Simulation summary

C$_{10}$H$_{12}$P$_2$O$_4$ in P-1 by r2SCAN+D3(BJ) → mass per unit volume 1.463 g/cm³, average nearest-neighbor distance 1.214 Å, unit-cell parameter a 5.490 Å, cell length b 6.244 Å, c 8.882 Å, avg. NN distance at the P site (2 neighbors) 1.413 Å
Ga$_2$Bi$_2$Se$_5$ in P-3m1 by r2SCAN+rVV10 → mass per unit volume 6.985 g/cm³, average nearest-neighbor distance 2.792 Å, unit-cell parameter a 4.048 Å, c 15.95 Å, avg. NN distance at the Ga site (6 neighbors) 2.762 Å
Ni$_2$AgCu$_3$ in P4/mmm by r²SCAN → mass per unit volume 9.554 g/cm³, average nearest-neighbor distance 2.481 Å, unit-cell parameter a 2.691 Å, c 9.985 Å, avg. NN distance at the Ni site (12 neighbors) 2.523 Å
Y$_5$Si$_2$O$_{12}$ in C2/m by r²SCAN → mass per unit volume 4.981 g/cm³, average nearest-neighbor distance 2.012 Å, unit-cell parameter a 12.06 Å, cell length b 5.585 Å, c 7.172 Å, lattice angle β of the conventional cell 107.1 °
V$_3$MnGa$_2$C$_2$ in P-6m2 by r²SCAN → mass per unit volume 6.556 g/cm³, average nearest-neighbor distance 2.178 Å, unit-cell parameter a 2.922 Å, c 25.44 Å
MgAl2Se4 in Ima2, C2 order by HSE → mass per unit volume 3.727 g/cm³, average nearest-neighbor distance 2.401 Å, unit-cell parameter a 7.985 Å, cell length b 8.034 Å, c 10.95 Å
MgZrPd$_2$ in I4mm by r²SCAN → mass per unit volume 7.770 g/cm³, average nearest-neighbor distance 2.808 Å, unit-cell parameter a 6.542 Å, c 13.12 Å
ScZnAlSn in Pmmm by r²SCAN → mass per unit volume 5.713 g/cm³, average nearest-neighbor distance 2.965 Å, unit-cell parameter a 4.176 Å, cell length b 4.211 Å, c 4.233 Å, avg. NN distance at the Zn site (12 neighbors) 2.974 Å
AgAlO$_2$ (silver aluminum oxide) in R3m by GGA-PBEsol → mass per unit volume 5.625 g/cm³, average nearest-neighbor distance 1.873 Å, unit-cell parameter a 3.049 Å, c 18.36 Å, avg. NN distance at the Ag site (4 neighbors) 2.303 Å
ordered CaTe$_{0.75}$S$_{0.25}$ in Pm-3m by r²SCAN → mass per unit volume 3.920 g/cm³, average nearest-neighbor distance 3.123 Å, unit-cell parameter a 6.246 Å, avg. NN distance at the Ca site (6 neighbors) 3.123 Å
Sc$_4$C$_3$ in I-43d, -1.6% biaxial strain in the (110) plane by HSE → mass per unit volume 3.915 g/cm³, average nearest-neighbor distance 2.233 Å, distance from scandium to the closest atom in its first coordination shell 2.232 Å, first-shell Sc bond distance (max.) 2.256 Å, ε$_⊥$ (normal to the (110) plane) 1.124 %
Zr$_6$TiV$_3$Ag$_2$ in Cmcm by GGA-PBEsol (remark: not the ground state) → mass per unit volume 7.234 g/cm³, average nearest-neighbor distance 2.843 Å, unit-cell parameter a 6.447 Å, cell length b 21.24 Å, c 6.462 Å